PBEsol predicts that SnPtZr (F-43m, No. 216) has a density of 10.58 g/cm³ and an energy above competing phases of -190 meV/atom.
r2SCAN+U predicts that In2ScCu6Lu3O12 (P-31m, No. 162) has a density of 6.81 g/cm³ and an energy above competing phases of 29 meV/atom.
r2SCAN predicts that CaNbO2F (Pbcm) has a density of 4.81 g/cm³ and a cohesive energy of 6.33 eV/atom.
r2SCAN predicts that Li4C4As (P21/m, No. 11) has a density of 2.28 g/cm³, a cohesive energy of 4.71 eV/atom and a states at Fermi level of 0.223 per eV per atom.
r2SCAN predicts that anti-La2O3-type magnesium nitride has a density of 2.93 g/cm³, an energy above competing phases of 133 meV/atom and a cohesive energy of 3.73 eV/atom. Measurements on Mg3N2 (Ia-3) find a cohesive energy of 439.58 kcal/mol (0 K). Measurements on Mg3N2 (body-centred cubic, Ia-3) find a density of 2.71 g/cm³.
r2SCAN predicts that VNbO5 (P4/nmm, No. 129) has a density of 3.98 g/cm³, an energy above competing phases of 33 meV/atom and a cohesive energy of 6.30 eV/atom.
r2SCAN predicts that Mn2LaGe2 (I4/mmm, No. 139) has a density of 6.64 g/cm³, an energy above competing phases of -130 meV/atom and a states at Fermi level of 0.42 per eV per atom.
r2SCAN+rVV10 gives Pb2SrSeS2 (Immm, No. 71) a density of 6.47 g/cm³, an energy above competing phases of 28 meV/atom and a cohesive energy of 4.09 eV/atom.
r2SCAN predicts that MoRe3B4 (P-6m2) has a density of 13.64 g/cm³, an energy above competing phases of 114 meV/atom, a cohesive energy of 6.92 eV/atom and a states at Fermi level of 0.38 per eV per atom.
r2SCAN gives Al3CuIr (P3m1, No. 156) a density of 7.36 g/cm³, an energy above competing phases of -18 meV/atom, a cohesive energy of 5.02 eV/atom and a states at Fermi level of 0.19 per eV per atom.
r2SCAN+rVV10 gives Sn2CaTe3 (P-3m1, No. 164) a density of 5.67 g/cm³ and a cohesive energy of 3.57 eV/atom.
r2SCAN+D4 predicts that Y3C2Cl2 (R-3m, No. 166) has a density of 4.25 g/cm³, an energy above competing phases of 163 meV/atom and a states at Fermi level of 0.34 per eV per atom.
HSE06+D3 gives NdTlO3 (R-3, No. 148) a density of 8.80 g/cm³ and an energy above competing phases of 105 meV/atom.
LDA gives Al2B (P-3m1, No. 164) a density of 2.90 g/cm³, an energy above competing phases of 38 meV/atom and a states at Fermi level of 0.26 per eV per atom.
r2SCAN+U predicts that Li3Cu3Mg15Ni16TaO38 (R3) has a density of 5.46 g/cm³ and an energy above competing phases of 40 meV/atom.
PBEsol predicts that In8PbO8 (Fm-3m, No. 225) has a density of 6.86 g/cm³, an energy above competing phases of 187 meV/atom and a states at Fermi level of 0.44 per eV per atom.